(101) surface of α-cristobalite SiO2 with 4.9 NH2 groups per nm², band of the antisymmetric N-H stretch of NH2 bonded to Hf and Si (one mode per cell) at the reacting site after the step N-H* + HfCl4 → N-HfCl3* + HCl, A_cell = 1.6 nm² by DFT (PBEsol) (remark: one of several forms of this termination; the product may have lower forms) => mean length of the stretching bonds 1.030 Å